Ag3Sn in Pmmn, slip by [010] on (001), between atomic planes 1.70 Å apart, axes b < c < a; r2SCAN (remark: not checked against measurements); unstable SFE with out-of-plane relaxation only: 738 mJ/m²; u$_{max}$/u$_{slip}$ on the γ-line, with relaxation only perpendicular to the slip plane: 0.5; theoretical shear strength from the maximum slope of the γ-surface slip path, with relaxation only perpendicular to the slip plane: 5.18 GPa
IGZO (InGaZnO$_4$) in P2/m, #10, Ga-site Sb ($\mathrm{Sb_{Ga}}$), Ga and Zn ordered in rows, charge +1, spin 1/2, about Cs symmetry, nucleus: Zn with 4 O at 1.95 to 2.03 Å, 3.25 Å from the atom with the most spin, mean of 2 alike; DD-PBE0 on HSE06 geometries (remark: this charge is never the stable one); ⁶⁷Zn quadrupolar coupling constant C$_Q$: 11.0 MHz; integrated spin magnetization in the atom's Voronoi volume: 0.013 electrons